Calculated properties

When Sc2Ni3 (Cmce) is calculated with PBEsol, the ΔEf is -0.47 eV/atom.